Calculated properties

[HSE06 (partly with r2SCAN force constants) + T-matrix] alpha-Ga₂O₃ [R3̄c], C at the Ga position, charge state +1, C relaxed off-center (remark: not checked against measurements; the defect's scattering is probably a little low; a charged defect's resonance can depend on the cell's size): first (lowest) phonon-scattering resonance frequency, from phase shifts, whether sharp or broad = 4.1 THz
[r2SCAN] a-In₂O₃, H atom (neighbours In at 1.87 Å (which has 5 O); nearest O at 2.53 and 2.64 Å) at an O vacancy with one H 2.6 Å away (charge -1; as H on metal; the missing O was bonded to 4 In; the metals nearest to the vacant site are In at 1.8 Å, In at 2.1 Å, In at 2.3 Å, In at 3.0 Å and In at 3.9 Å) (remark: such values missed their lab check, which had only other elements; a learned potential made the glass; it may ionize in a larger cell; metals trap two of the electrons, and in HSE06 such forms are almost never as stable as charge +1): NQCC C_Q for ²H = 0.039 MHz, EFG asymmetry parameter η = 0.21
[r2SCAN on HSE06 geometries] bixbyite O₃Y₂, Ca at the Y position next to N at the O position, charge +1, spin 1/2, on the Y site with 6 O at a mean 2.28 Å, about C1 symmetry, nucleus: O with 4 Y at 2.22 to 2.35 Å, 3.01 Å from the atom with the most spin (remark: in a test radical the isotropic part was over 25% off the all-electron value): ¹⁷O A_iso = -2.42 MHz, A_dip(¹⁷O) (A∥ = A_iso + 2A_dip) = -1.56 MHz
[HSE06] Si-I, Au on a lattice site next to Sb on a lattice site, charge -1, spin 1/2, about Cs symmetry, nucleus: Si with 3 Si at 2.32 to 2.37 Å and 1 Au at 2.37 Å, 2.37 Å from the atom with the most spin, mean of 2 alike (remark: the isotropic part lacks core polarization): A_iso(²⁹Si) = -109 MHz, ²⁹Si anisotropic HFCC A_aniso (A∥ = A_iso + 2A_aniso) = -21.8 MHz
[r2SCAN on HSE06 geometries] monoclinic HfO₂, F at the O position next to In at the Hf position, charge +1, spin 1/2, on the O site with 3 Hf at a mean 2.08 Å, about C1 symmetry, nucleus: In with 6 O at 2.09 to 2.31 Å and 1 F at 2.38 Å, part of the defect, 2.2 Å from the atom with the most spin (remark: the isotropic part lacks core polarization): ¹¹⁵In isotropic hyperfine constant = -89.1 MHz, axial component of the ¹¹⁵In hyperfine tensor, (A∥ − a_iso)/2 = -1.52 MHz
[LDA] polar orthorhombic (Pca21) Hf₀.₇₅Zr₀.₂₅O₂ with Y on 12.5% of the cation sites and compensating vacancies on 3.12% of the O sites, σ = 0, Hf₂₁Zr₇Y₄O₆₂ SQS (one configuration), monodomain, direction 1 = longest axis, direction 3 = +P defined from the fluorite structure (remark: not checked against measurements): elastic modulus C44 = 73 GPa, elastic modulus C55 = 69 GPa, elastic modulus C66 = 101 GPa
[r2SCAN + defect scattering theory] monoclinic AlCu [C2/m], F interstitial defect, with off-site displacement of a single Cu atom, 125° between the a and c axes (remark: not checked against measurements; less reliable, as a host atom has left its site): orientationally averaged specific residual resistivity (dilute limit) = 14.8 μΩ cm per at.%, dilute-limit defect resistivity per at.% for current along a = 16.8 μΩ cm per at.%, b-axis residual resistivity per atomic percent in the dilute limit = 12.5 μΩ cm per at.%, dilute-limit defect resistivity per at.% for current along c = 13.9 μΩ cm per at.%
[RPBE//rev-vdW-DF2] reaction Ta(NH2)Cp(CO)2* → TaCp(NH)(CO)2* + H* on N-terminated ε-TaN(10-11): forward activation barrier from the adsorbed reactant = 0.57 eV
[rev-vdW-DF2] 4H-SiC(0001):OH, with a 1:1 ratio of OH to top-layer Si atoms, ordered monolayer of the aminosilane C15H33NSi (O-H* + R-SiMe2(NMe2) → O-SiMe2R* + HNMe2, R = undec-10-enyl) (remark: not checked against measurements; on the hexagonally stacked one of this polytype's two terraces; a small difference, which magnifies errors; at one density or more, the reference surface relaxed to a lower form): reaction energy per additional molecule as coverage goes from 2.04 to 2.44 nm⁻² (negative if favourable) = -0.3 eV, reaction energy per additional molecule as coverage goes from 2.44 to 3.05 nm⁻² (negative if favourable) = -1.2 eV
[G0W0@ωB97X-D3(BJ)//ωB97X-D3(BJ)] gaseous Si(NEt2)(OMe)3, name: (diethylamino)trimethoxysilane: binding energy of occupied level 1, counted from the highest, with levels of like energy grouped = 8.6 eV, binding energy of occupied level 2, counted from the highest, with levels of like energy grouped = 10.7 eV, binding energy of occupied level 3, counted from the highest, with levels of like energy grouped = 11.1 eV, binding energy of occupied level 4, counted from the highest, with levels of like energy grouped = 11.4 eV, binding energy of occupied level 5, counted from the highest, with levels of like energy grouped = 11.6 eV, binding energy of occupied level 6, counted from the highest, with levels of like energy grouped = 11.9 eV
[detailed balance with unit sticking on r2SCAN+rVV10//rev-vdW-DF2] Co(Me-amd)2 adsorbed on Co(0001), Me-amd: N,N'-dimethylacetamidinate (remark: the same calculation in rev-vdW-DF2 missed its lab check on binding energies; its magnetic state may differ from rev-vdW-DF2's; may be bound too weakly, as this method favours another spin): common logarithm of the desorption rate coefficient k_des in s⁻¹ at 400 °C = -1.6
[LC-ωPBE-D3(BJ)/SMD//B3LYP-D4] oxidative attack of aqueous H₂O₂, together with HCl, on the Ge–Si bond of the SiGe model cluster GeH(SiH₃)₂-SiH₃, concerted oxidation pathway, 3 extra explicit waters, 1 mol L⁻¹ pre-associated etchant (remark: this method missed its lab check; the change with temperature is unreliable; ωB97M-V's barriers for Ge and SiGe are far above those from measured etch rates): log10 of the per-bond transition state theory rate in s⁻¹ at 80 °C with 1 M preformed etchant complex = -12.2
[RPBE//r2SCAN+rVV10] β-Si3N4(0001) with 6.0 NH2 and 6.0 NH per nm², reaction N-H* + RuCp2 → N-Ru(C5H5)* + CpH (first ligand exchange), 1.50 nm² cell (remark: r2SCAN+rVV10 missed its lab check on barriers; the path ends above the lowest product, and the step's own rise may be far lower): E_a,overall incl. desorption (largest energy increase from any state to a later one) = 3.53 eV
[RPBE on r2SCAN geometries] trigonal Al₃Ni₂ [P3̄m1], Sc diffusion via vacancies, substitutional on the Al site, paired with V_Al (remark: the same calculation in r2SCAN missed its lab check; an upper bound): diffusion activation energy at constant vacancy concentration = 0.57 eV
[ωB97M(2) with measured sublimation enthalpies] reaction Cu(hfac)(vtms)(g) + 1/2 CH3CH2OH(g) → Cu(s) + Hhfac(g) + vtms(g) + 1/2 CH3CHO(g), Hhfac: hexafluoroacetylacetone (enol), hfac: hexafluoroacetylacetonate, vtms: vinyltrimethylsilane, SiC5H12 (remark: the same calculation in ωB97M-V missed its lab check): enthalpy change of the reaction at 298 K = 0.76 eV
[r2SCAN with semicore states] non-crystalline In-Zn oxide of metal composition In:Zn = 2:1, O atom (bonded to 3 In and 1 Zn at 2.07 to 2.32 Å), quenched sample no. 7, free of defects (remark: such values missed their lab check; a learned potential made the glass): ¹⁷O quadrupole coupling C_Q (eQV_zz/h) = -3.83 MHz
[r2SCAN] wurtzite OZn [P6₃mc], Mg at the Zn position next to Si at the Zn position, charge +2, Cs symmetry, atom: the defect's Mg, with 4 O as neighbours (remark: further local modes may be missing): on-site IFC along the stiffest principal axis (rest of the lattice fixed) = 15.1 eV/Å², self-force constant along the middle principal axis with the rest of the lattice frozen = 14.1 eV/Å², minimum principal value of the onsite force-constant tensor Φ_ii (all other atoms clamped) = 10.4 eV/Å²
[DD-RSH-CAM + a hydrogenic model with r2SCAN's band mass] zincblende CdS, I at the S position (remark: this method missed its lab check): (+/0) level relative to the valence band maximum = 2.65 eV, (+/0) level's depth below the conduction band minimum = 0.03 eV [measured: CdS (P63mc): defect level below the conduction band = 32.1 meV (for I, donor), defect level below the conduction band = 0.03 eV (for I, donor, on S site)]
[TASK on r2SCAN geometries] c-BN:S (F-43m) with S_N on 1.56% of N sites, 1.3×10²¹ cm⁻³, periodic neutral impurities, r2SCAN lattice of the undoped host, spin-orbit coupling neglected (remark: the same calculation in HSE06 missed its lab check): Fermi energy referenced to the VBM = 5.754 eV, electron optical effective mass = 0.408 m₀, bare plasma energy = 2.12 eV
[LAK on r2SCAN geometries] a-In–Ga–Zn–O with cation ratio In:Ga:Zn = 2:1:3, In atom (bonded to 6 O at 2.08 to 2.50 Å), quenched sample no. 6, free of defects (remark: such values missed their lab check, which had only other elements; a learned potential made the glass): indium-115 quadrupolar coupling C_Q = 161 MHz
[BEEF-vdW on rev-vdW-DF2 geometries] bare rutile SnO₂(110), ordered monolayer of the carboxylic acid C12H25NO2 (R-COOH → RCOO* + H*, R = 11-aminoundecyl, H* on a surface anion) (remark: this kind of calculation missed its lab check; sensitive to the slab's thickness; at one density or more, not every molecule is bonded to the surface; at one density or more, protons moved, so the layer isn't quite the equation's product): most stable coverage by energy per molecule (among 2.33, 3.11 and 4.66) = 2.33 molecules/nm²
[HSE06] substitutional Ni–S vacancy complex, with Ni at the Mo site, in freestanding monolayer 2H-MoS₂ (remark: such values missed their lab check): (-/2-) level relative to the valence band maximum = 2.59 eV, (-/2-) level's depth below the conduction band minimum = -0.37 eV, Fermi-level position of the -1/-2 charge-state transition, with the vacuum level as zero = -3.78 eV
[RPBE//rev-vdW-DF2] NH₃_ad on the rhodium (211) facet already bearing Cp ligands at a surface density of 1.7 nm⁻², A = 1.78 nm² (remark: the same calculation in rev-vdW-DF2 missed its lab check on clean surfaces; the search may have missed a lower arrangement of the layer; the clean surface's cell may differ in width): ΔE_ads relative to the clean surface (positive = weaker adsorption) = 0.22 eV
[LDA + Landauer transport] Σ9(221)[11̄0] STGB in CsCl-type NiAl with Co substituted for Al, 1.35 solute atoms/nm² (remark: the same calculation in r2SCAN missed its lab check on pure metals' clean boundaries; a lower structure may exist; what a magnetic solute adds depends strongly on the functional; may not be converged): solute contribution to the specific grain boundary resistance = 0.1 fΩ m², area-normalized resistance = 1.14 fΩ m², average electron reflection coefficient = 54.9 %, conductance per area from the Landauer formula = 0.4809 ×10¹⁵ S/m²
[rev-vdW-DF2] reaction SiH3N(CH3)2* → SiH2N(CH3)2* + H* on Si-terminated CoSi2(111) precovered with 2.7 Me-amd per nm², 1.49 nm² cell, Me-amd: N,N'-dimethylacetamidinate (remark: this method missed its lab check on clean surfaces' barriers; the layer has a lower arrangement that the search missed): E_TS relative to the gas-phase reactant = 0.26 eV
[r2SCAN + harmonic transition-state theory] tetragonal Al₃Ru₂ [I4/mmm], He interstitial migration, direction of maximum diffusivity, which lies in the (001) plane (remark: not checked against measurements; most of the impurity would be trapped at vacancies, so a measured diffusivity would be lower; reaching this path from the most stable site may cost more): log₁₀[D(100 °C)/(m² s⁻¹)] = -12.0, log₁₀[D(400 °C)/(m² s⁻¹)] = -9.4, log₁₀[D(800 °C)/(m² s⁻¹)] = -8.2, diffusion E_a (local Arrhenius slope, 400 °C) = 0.43 eV, common logarithm of the diffusion frequency factor D₀ in m²/s at 400 °C = -6.1
[r2SCAN+rVV10//rev-vdW-DF2] CH₃ adsorbate on Al-terminated Al₃Ti(110) bearing 10.7 C atoms nm⁻², A = 1.4 nm² (remark: the same calculation in rev-vdW-DF2 missed its lab check on clean surfaces; the surface itself rearranges; the layer rearranges into a lower form than its reference; the layer has a lower arrangement that the search missed; may include a further rebuilding of the surface): binding energy to the surface (negative if bound) = -2.93 eV, ΔE_ads relative to the clean surface (positive = weaker adsorption) = -1.18 eV
[RPBE//r2SCAN+rVV10] H-terminated Si(001)-(2×1) under +1.5% biaxial strain, neutral Te atom on Si's site, surface supercell of 2.44 nm² (remark: r2SCAN+rVV10 missed its lab check; includes a rearrangement of the surface): E_seg(9→3), site below a dimer row, negative = favourable = -0.22 eV
[B3LYP-D4/C-PCM with no outer waters] aqueous [Au(NH2OH)2]⁺, linear, singlet, ligand bound by 2 amine N, protonated at O on N ×2; ligand, in any protonation state: hydroxylamine: harmonic frequency of the highest-energy normal mode = 3740 cm⁻¹
[r2SCAN] O-vacancy defect near the interface of an amorphous Al₂O₃ film on amorphous SiO₂, 0.9 Å into the amorphous SiO2 from interface 1, total charge 0, reaction: Si-Si + H2O → Si-OH + H-Si (remark: one path at one site in one model; an end point may not be fully relaxed; more than one step, with one saddle converged; the path dips below its end; the products have a lower arrangement; not checked against measurements): E_TS − E_FS = 1.24 eV
[HSE06] rutile GeO2 [P42/mnm], Ga on Ge's site next to Si on Ge's site, charge +1, spin 1, about Cs symmetry, nucleus: O with 2 Ge at 1.86 to 1.87 Å and 1 Ga at 1.93 Å, 2.7 Å from the atom with the most spin, mean of 2 alike: ¹⁷O A_iso = -1.44 MHz, A_dip(¹⁷O) (A∥ = A_iso + 2A_dip) = -2.28 MHz, ¹⁷O nuclear quadrupole coupling e²Qq/h = 7.24 MHz, EFG asymmetry parameter η = 0.12, integrated spin magnetization in the atom's Voronoi volume = 0.029 electrons, s-projected spin magnetization within the atom's PAW sphere = 0.001 electrons
[optB86b-vdW on r2SCAN geometries] cubic AlSc [Pm3̄m], Au at the Al position, rich limits from the elemental reference phases or the onset of spontaneous vacancy formation, neglecting secondary compound phases (remark: not checked against measurements): solution energy of Au under Sc-rich conditions, relative to bulk Au = -1.38 eV, solution energy of Au under Al-rich conditions, relative to bulk Au = -0.42 eV